DFT results

With HSE06, we obtain for a F-for-O substitution (site 1 of 3) in double perovskite Ca2AlTaO6 (substituted fraction x = 1/24) a lattice constant a of 5.398 Å, a lattice constant b of 5.433 Å, a lattice constant c of 9.304 Å, a mean distance from the doped site to its 2 nearest neighbours of 2.083 Å and a change in volume per atom of 0.633 %.